Calculated properties

With hybrid DFT (HSE06), we obtain for the H-Ca pair (Hᵢ–Ca(Al)) in α-aluminum(III) oxide [R3̄c] (charge -1, spin 1/2, about C1 symmetry, nucleus: O with 4 Al at 1.86 to 1.98 Å and 1 H at 2.06 Å, 2.06 Å from the atom with the most spin, the lower in isotropic coupling's size of 2 such) (remark: this charge is never the stable one) a ¹⁷O A_iso of -36.9 MHz, an A_dip(¹⁷O) (A∥ = A_iso + 2A_dip) of -8.86 MHz, a nuclear quadrupole coupling constant of ¹⁷O of 2.37 MHz, an asymmetry parameter of the electric-field-gradient (EFG) tensor of 0.51, a site spin magnetisation (Voronoi-cell integration) of 0.048 electrons and a PAW-sphere s spin population of the atom of 0.004 electrons.

Calculations on the Y-W pair (Y(Hf)–W(Hf)) in monoclinic hafnium(IV) oxide [P2₁/c] (charge -1, spin 1, about C1 symmetry, nucleus: O with 2 Hf at 2.04 to 2.10 Å and 1 W at 2.07 Å, 2.07 Å from the atom with the most spin) with hybrid DFT (HSE06) yield a ¹⁷O A_iso of 2.43 MHz, an A_dip(¹⁷O) (A∥ = A_iso + 2A_dip) of -2.81 MHz, a nuclear quadrupole coupling constant of ¹⁷O of -2.96 MHz, an asymmetry parameter of the electric-field-gradient (EFG) tensor of 0.42, a site spin magnetisation (Voronoi-cell integration) of 0.081 electrons and a PAW-sphere s spin population of the atom of -0.001 electrons.